Calculated properties

an unsupported 6-cation-layer (001) slab cleaved from ferroelectric o-Hf0.5Zr0.5O2 (Pca21) (polar axis c, Hf and Zr in alternate planes, 1×2 cell, with 2 × (OH⁻ added on the positive face and H⁺ added on the negative face), doped with 1 La for Hf and 1 F for O per 53 Å² cell, dopants in the middle layers) was studied in PBEsol on r²SCAN+rVV10 geometries (remark: not checked against measurements; includes a lasting rearrangement of the host; includes a rearrangement of a face), where its solution energy (taking up hexagonal La2O3 and HF and giving off monoclinic HfO2 and H2O) equals -0.800 eV per La.